Rh on Ga's site in zinc-blende GaP (space group F-43m) was studied in HSE06, where its distance from the Rh atom to its nearest neighbour, P (charge 0) equals 2.26 Å, its displacement of the Rh atom from the lattice site (charge 0) equals 0.25 Å, its distance from the Rh atom to its nearest neighbour, P (charge -1) equals 2.27 Å, its displacement of the Rh atom from the lattice site (charge -1) equals 0.17 Å, its distance from the Rh atom to its nearest neighbour, P (charge -2) equals 2.27 Å and its displacement of the Rh atom from the lattice site (charge -2) equals 0.19 Å.
Within r2SCAN, a Rh substitutional on Ga in ordered Ga0.25Al0.75P (space group P-43m) (ordered alloy) (remark: this charge state isn't settled) is found to have a distance from the Rh atom to its nearest neighbour, P (charge 0) of 2.33 Å and a displacement of the Rh atom from the lattice site (charge 0) of 0.00 Å.